Computed values

According to r2SCAN meta-GGA, hexagonal Cs3B6H12Se4Br [P6_3mc] has a root-mean-square displacement of selenium along the c axis at 298 K of 0.147 Å, a square root of the mean-square displacement (MSD) of Se along an axis normal to c at 298 K of 0.154 Å, a root-mean-square displacement of bromine along the c axis at 298 K of 0.165 Å and a square root of the mean-square displacement (MSD) of Br along an axis normal to c at 298 K of 0.178 Å. According to r2SCAN meta-GGA, V3GaC [Cmcm] has a V rms displacement from equilibrium along a, ⟨u_a²⟩^(1/2), at 298 K of 0.058 Å, a r.m.s. amplitude of vibration of vanadium parallel to the b axis at 298 K of 0.069 Å, a root-mean-square displacement of vanadium along the c axis at 298 K of 0.066 Å, a Ga rms displacement from equilibrium along a, ⟨u_a²⟩^(1/2), at 298 K of 0.073 Å, a r.m.s. amplitude of vibration of gallium parallel to the b axis at 298 K of 0.065 Å and a root-mean-square displacement of gallium along the c axis at 298 K of 0.064 Å.